Simulation summary

(110) Zr₂Ir₆B surface (Fm3̄m, #225), terminated by 2 Ir, with Zr₂Ir₂B beneath by r²SCAN => outer atoms move out from slab middle (Ir) -0.23 Å